Crystal & Symmetry & Case & Functional & Result & measured \\
\hline
SrPb$_{2}$SnTe$_{4}$ & P4/mmm, tetragonal & strained +0.75% in shear between [110] and [001] & HSE12 & calculated min. direct gap 1.200 eV & - \\
zinc diarsenide & Pna2$_{1}$, orthorhombic & - & LAK & calculated min. direct gap 1.685 eV & ZnAs2 (P21/c): band gap 0.92 eV \\
MgSc$_{2}$SiN$_{4}$ & I-42m, tetragonal & lattice fixed to that of MgGa$_{2}$SiN$_{4}$ & HSE & calculated min. direct gap 4.216 eV & - \\
SrAu$_{2}$SnSe$_{4}$ & I222, orthorhombic & P = 8 GPa & HSE & calculated min. direct gap 0.659 eV & - \\
Ruddlesden–Popper Sr3Ti2O7 & I4/mmm & -0.75% biaxial strain in the (100) plane & vdW-DF-cx & calculated min. direct gap 2.237 eV & - \\
C$_{4}$O$_{2}$Se$_{4}$ & P2$_{1}$/c, monoclinic & P = 3 GPa & DD-RSH-CAM+SOC & calculated min. direct gap 4.058 eV & - \\
In2Ga4Te5Se & Cm & +3% biaxial strain in the (010) plane & r²SCAN & calculated min. direct gap 1.253 eV & - \\
PbSiOSe2 & P212121 & - & HSE & calculated min. direct gap 2.532 eV; arithmetic mean of the Voigt and Reuss shear moduli 16.04 GPa; E$_{Hill}$ 41.40 GPa; Poisson's ratio (Voigt–Reuss–Hill average) 0.291; speed of sound (longitudinal, polycrystalline) 3.182 km s⁻¹; polycrystalline transverse sound velocity 1.728 km s⁻¹ & - \\
C$_{20}$Br$_{14}$N$_{4}$ & P-1, triclinic & P = 3 GPa & HSE12 & calculated min. direct gap 2.197 eV & - \\
RbCO & I4/mmm, tetragonal & - & HSE03 & calculated min. direct gap 3.312 eV; median energy of optical excitations 10.22 eV & - \\
Sr$_{12}$Si$_{3}$GeO$_{4}$ & Pm, monoclinic & uniaxially strained by +1.5% along [001] & HSE & calculated min. direct gap 0.923 eV & - \\
Pb3Cd2S3Te2 & R3m & -1.5% uniaxial strain along [1-100] & HSE & calculated min. direct gap 1.400 eV; strain energy 0.563 meV atom⁻¹; uniaxial tensile stress (negative in compression) -0.731 GPa & - \\